r²SCAN run on RhSiTi (Pnma, orthorhombic) finished: volume = 14.3 Å³ per atom
MACE-MPA-0 (machine-learned potential) run on AsSb3Te3 (C2/m, monoclinic), neutral As vacancy (VAs), 42-atom cell, from the pure elements (remark: doubtful: it includes the strain energy of another functional's geometry) finished: E_f = 0.88 eV
OFR2 run on Al2CuO4 (I41/amd, tetragonal), Au substituting for Cu (AuCu), 1 in 4 finished: mean density of states in a window of roughly ±0.4 eV centred on E_F = 0.458 states/eV per atom, spin polarisation near the Fermi level = -66.54 %, total magnetization of the cell = 3.986 μB, largest atomic spin magnetic moment = 0.662 μB
r2SCAN+D3(BJ) run on In2GaAl3P6 (Pm), Ge substituting for In (site 2 of 2), 1 in 4 (remark: doubtful) finished: total magnetization of the cell = 0.075 μB, largest atomic spin magnetic moment = 0.013 μB
SCAN+rVV10 run on α-P2W finished: mean density of states in a window of roughly ±0.2 eV centred on E_F = 0.258 states/eV per atom
PBEsol run on beta-Nb2C (P-31m), (10-10) surface, 10.9 Å film finished: mean density of states in a window of roughly ±0.2 eV centred on E_F = 0.608 states/eV per atom
HSE06+D3(BJ) run on HfNbS8Sn2 (P3m1, trigonal), Te substituting for S (TeS) (site 7 of 8), 1 in 24 (remark: doubtful: the cells may differ in a second way, such as a distortion that only some of them made, so their differences needn't come from the stated change) finished: substitutional energy = 1.20 eV
HSE06 run on Ga2Hf2Ti(100) surface (P4/mbm, tetragonal), 6.9 Å film finished: net magnetic moment μ = 0.48 Bohr magnetons per atom
GAM run on BrCl2NbO (C2, monoclinic), neutral Nb vacancy (VNb), 30-atom cell finished: total magnetization of the cell = 1 μB, largest atomic spin magnetic moment = 0.401 μB
PBEsol run on Hf5Fe2Au (I4/mcm), Zr substituting for Hf (14-fold site), 1 in 20 finished: mean density of states in a window of roughly ±0.4 eV centred on E_F = 0.908 states/eV per atom
r²SCAN run on GeSi5 (P21/m, monoclinic) finished: formation enthalpy = 0.01 eV per atom
DSH run on ordered MgS0.25Te0.75 (Pmn21, orthorhombic), Ga substituting for Mg (GaMg) (site 3 of 3), 1 in 16 finished: calculated largest energy gap near the Fermi level = 1.814 eV, calculated E_gap (HOMO-LUMO) = 1.075 eV, total magnetization of the cell = 1 μB, largest atomic spin magnetic moment = 0.251 μB
r²SCAN run on MgMo2O5 (Cmcm, orthorhombic), S substituting for O (SO) (next to 1 Mg and 3 Mo), 1 in 30 (remark: doubtful: the cells may differ in a second way, such as a distortion that only some of them made, so their differences needn't come from the stated change) finished: mean density of states in a window of roughly ±0.4 eV centred on E_F = 0.329 states/eV per atom
PBEsol run on Bi2Ni3Te2(110) surface (C2/m, monoclinic), 11.3 Å film finished: E_surf = 0.67 J m-2
r²SCAN run on N2SbU2(101) surface (I4/mmm, tetragonal), 3.6 Å film finished: net magnetic moment μ = 0.61 Bohr magnetons per atom
HSE06 run on OSiTi3(110) surface (Cmcm, orthorhombic), 9.0 Å film (remark: doubtful: it includes the strain energy of another functional's geometry) finished: E_surf = 2.19 J m-2
HSE06 run on Ir5Nb4V(110) surface (P4/mmm, tetragonal), 6.0 Å film finished: calculated E_gap = 0.00 eV
PET-OMAD-S (machine-learned potential) run on Al3As4Ga4InSb4 (Cm, monoclinic) finished: polycrystalline shear modulus in the Voigt-Reuss-Hill approximation = 23.95 GPa, Young's modulus (Voigt–Reuss–Hill average) = 61.71 GPa, ω_max(Γ) of the simulation cell = 368.9 cm^-1, enthalpy of mixing ΔH_mix from the P2/m end members GaAlAsSb and GaInAsSb = 0.998 meV per atom, isotropic Poisson ratio (VRH) = 0.288, Vickers hardness H_V from an empirical formula = 3.616 GPa
r2SCAN+SOC run on BiHfZr(110) surface (I4mm, tetragonal), 5.3 Å film finished: vacuum work function = 3.88 eV
r²SCAN run on Ge2Hf3 (P4/mbm, tetragonal), Ru substituting for Ge (RuGe), 1 in 12 finished: mean density of states in a window of roughly ±0.4 eV centred on E_F = 0.625 states/eV per atom
WC run on rock-salt CTi, Ru substituting for Ti (RuTi), 1 in 16 finished: mean density of states in a window of roughly ±0.4 eV centred on E_F = 0.302 states/eV per atom
rev-vdW-DF2 run on HfPdGa2 (Pnma) (remark: doubtful: it includes the strain energy of another functional's geometry) finished: formation enthalpy = -0.60 eV per atom
r²SCAN run on Bi2S3O12 (C2/c) finished: formation enthalpy = -1.48 eV per atom [observed: Bi2S3O12 (phase not stated): formation enthalpy -2544.3 kJ/mol (298 K)]
r²SCAN run on Al8LaSc3 (P3m1, trigonal) finished: lattice constant a = 5.442 angstrom, cell parameter along the c axis = 8.966 angstrom
HSE06+D3(BJ) run on AsPSe8Ti2 (C2/m, monoclinic) (remark: doubtful: it includes the strain energy of another functional's geometry) finished: formation enthalpy = -0.59 eV per atom
HSE06 run on NiTi2Zn5(100) surface (I4/mmm, tetragonal), 3.8 Å film (remark: doubtful) finished: spin polarisation near the Fermi level = -34.96 %
HSE06 run on MoTa2(110) surface (I4/mmm, tetragonal), 11.3 Å film finished: calculated E_gap = 0.00 eV
LDA run on Ge3Ti4V(101) surface (I4/mcm, tetragonal), 6.6 Å film finished: calculated E_gap = 0.00 eV
r2SCAN+rVV10 run on C2Mg (P42/mnm, tetragonal), In substituting for Mg (InMg), 1 in 16 (remark: doubtful: the cell's symmetry or starting geometry may have kept it from a lower structure) finished: substitutional energy = 3.05 eV
MS0 run on PtZnIn, (110) film, about 11 Å thick, with Al for the outermost In finished: mean density of states in a window of roughly ±0.2 eV centred on E_F = 0.445 states/eV per atom
HSE06 run on MgZnSSe (Cm), Li substituting for Zn (site 1 of 3), 1 in 9 finished: calculated largest energy gap near the Fermi level = 3.070 eV, calculated E_gap (HOMO-LUMO) = 0.000 eV
SevenNet-0 (machine-learned potential) run on MnRh5 (P4/mmm, tetragonal), neutral Rh vacancy (VRh) (site 2 of 3), 48-atom cell, Mn-rich (remark: doubtful: it relaxed to a cell whose proportions differ from the given one's by over 8%) finished: E_f = 1.48 eV